| Crystal | Space group | Theory | ΔH<sub>f</sub> [eV/atom] |
|---|---|---|---|
| Sr<sub>3</sub>Al<sub>2</sub>NpO<sub>9</sub> | P-3m1, no. 164 | r2SCAN | -3.26 |
| V<sub>3</sub>WCr | C2/m, no. 12 | r2SCAN | 0.01 |
| Ce6Pt11In14 | C2/m | r2SCAN | -0.84 |
| HfCoCuAl | F-43m | r2SCAN | -0.41 |
| LaMg<sub>4</sub>Cu | Pmma, no. 51 | r2SCAN | -0.12 |
| Sc<sub>5</sub>CuAu<sub>4</sub> | P4/mmm, no. 123 | r2SCAN | -0.74 |
| AgIn<sub>2</sub>SbO<sub>6</sub> | R3, no. 146 | r2SCAN | -1.46 |
| CsSrGaS<sub>3</sub> | Cmcm, no. 63 | r²SCAN+rVV10 | -1.60 |
| YSc<sub>2</sub>Pt<sub>2</sub>In<sub>3</sub> | Amm2, no. 38 | r2SCAN | -0.95 |
| Y<sub>3</sub>Zr<sub>2</sub>NbN<sub>6</sub> | C2/m, no. 12 | r2SCAN | -1.83 |
| SrFe<sub>2</sub>O<sub>4</sub> | P2<sub>1</sub>/m, no. 11 | r²SCAN+U | -2.14 |
| Y<sub>3</sub>Mg<sub>3</sub>IrCuAg | P-6, no. 174 | r2SCAN | -0.43 |